Calculated properties

Rh5Al, (101) film, about 11 Å thick ({331} on the underlying cubic axes) by PBEsol -> work function φ 4.66 eV
Sc4AgCu [P4/mmm], (110) surface, 4.6 Å film by r2SCAN+D3(BJ) -> work function φ 3.27 eV
(110)-oriented Au$_5$Bi$_4$Cu surface [I4, tetragonal], thickness t = 18.2 Å by HISS -> work function φ 4.45 eV
(110)-oriented Al$_2$Au$_2$U surface [Cmme, orthorhombic], thickness t = 8.5 Å by rVV10 (remark: not the ground state) -> work function φ 4.28 eV
(101)-oriented Fe$_2$MgSc$_3$ surface [P4/mmm, tetragonal], thickness t = 11.9 Å by r2SCAN -> work function φ 3.47 eV
(100)-oriented Ca$_2$H$_4$Pd surface [I4/mmm, tetragonal], thickness t = 5.3 Å by PBEsol -> work function φ 3.47 eV
elemental tin (Sn), (110) film, approximately 8 Å thick by r2SCAN -> work function φ 4.18 eV
ScTiSi [P4/nmm], (001) surface, 21.5 Å film by PBEsol -> work function φ 3.20 eV
Co$_4$Fe, (0001) film, ~8 Å thick ({111} of the parent cubic lattice) by WC -> work function φ 4.02 eV
(100)-oriented AlNiW surface [Cmmm, orthorhombic], thickness t = 8.1 Å by BLYP -> work function φ 4.12 eV
Pt2PdNi6 [P42/mnm], (100) surface, 11.5 Å film by r2SCAN -> work function φ 4.61 eV
(110)-oriented AgScZn$_2$ surface [F-43m, cubic], thickness t = 4.5 Å by r2SCAN+SOC -> work function φ 4.07 eV
(0001)-oriented Mo$_4$V surface [R-3m, rhombohedral], thickness t = 17.9 Å by r2SCAN+SOC -> work function φ 3.91 eV
(100)-oriented AgAuCuSn surface [P2$_1$/m, monoclinic], thickness t = 10.2 Å by r2SCAN+SOC -> work function φ 4.44 eV
Pd2Te2SeS, B substituting for Se in a sheet, 1 in 4 by LDA (remark: doubtful) -> work function φ 6.29 eV
(100)-oriented CrRu$_2$ surface [Pnma, orthorhombic], thickness t = 5.1 Å by rev-vdW-DF2 -> work function φ 4.90 eV